monoclinic GeO5Sc2 (C2/c), +1% uniaxial deformation along [010] by r2SCAN meta-GGA (remark: doubtful) => orientationally averaged effective hole mass (harmonic average) 2.759 m0
monoclinic ordered Hf0.5Zr0.5S1.25Se0.75 (Pm) by r2SCAN+D3(BJ) => orientationally averaged effective hole mass (harmonic average) 0.304 m0
monoclinic MoPd4Ti (C2/m) by r2SCAN+SOC => computed Eg 0.00 eV
orthorhombic CaMg2Ru (Cmcm) by SevenNet-l3i5 (machine-learned potential) => lowest optical phonon frequency at Γ (imaginary shown as negative) 66.05 cm⁻¹
CrIr5 (Cmmm), spins up-up-down by MS-PBEl => magnetic moment 0.09 Bohr magnetons per atom
triclinic NO2 (P-1) by HSE06+D3 => largest O–ligand distance in the first coordination shell 1.189 Å
triclinic C6H4F4Cl2N2 (P-1) by r2SCAN+D3(BJ) (remark: doubtful) => orientationally averaged effective hole mass (harmonic average) 2.145 m0
cubic HfO6PtSr2 (Fm-3m), under 10 GPa by HSE06 hybrid DFT => onset of the high-absorption region (α ≥ 10/μm) 5.415 eV, optical reflectivity at a wavelength of 589 nm 12.52 %, real refractive index (589 nm) 2.095, extinction coefficient k at 589 nm 0.000
tetragonal ordered LuW0.5Mo0.5 (P4mm), (100) biaxial strain, ε = -3% by r2SCAN meta-GGA (remark: doubtful) => ΔE vs. the undeformed cell 27.44 meV atom⁻¹
monoclinic Cl8K2Mg2Pd (C2/m) by DFT (PBEsol) (remark: doubtful) => orientationally averaged effective hole mass (harmonic average) 3.709 m0
CrCoF6 (R-3) by r2SCAN+rVV10 (remark: doubtful: the run may have ended in a false, metastable or unconverged electronic or spin state) => mean density of states in a window of roughly ±0.2 eV centred on EF 0.630 states/eV per atom, spin polarization P close to the Fermi level -100 %
rhombohedral Al4C3, strained +1.12% in shear between [0001] and [11-20] by r2SCAN meta-GGA (remark: doubtful) => CBM effective mass 0.35 m0